Calculated properties

Task: estimate the r2SCAN+rVV10 result for the band of the symmetric N-C stretch of CH3 bonded to N (mixed with the rock of CH3 bonded to N; 2 modes per cell) at the reacting site before the step O-H* + O-Hf(C5H5)(NMe2)2* → (O)2Hf(C5H5)(NMe2)* + HNMe2 (earlier: HfCp(NMe2)3 binds at O-H and loses NMe2 as HNMe2) on amorphous SiO2 with 4.1 OH per nm² (1.5 nm² cell) (remark: one small patch, and a learned potential made the glass).
Answer: mean bond distance of the stretching bonds 1.461 Å, longitudinal Cartesian force constant between the bonded atoms 18.8 eV/Å² and fraction of the band's vibrational character from the assigned motion 46 %